{"formula": "monoclinic Mg4O8SiSn", "sg": "C2/m", "case": "neutral Si interstitial, cell size N_atoms = 28", "xc": "SCAN", "theoretical gap between filled and empty levels [eV]": 1.216}
{"formula": "chalcopyrite As2GeZn", "sg": "I-42d", "case": "Ge-site Pt, site fraction 1/8", "xc": "r²SCAN", "theoretical gap between filled and empty levels [eV]": 0.000}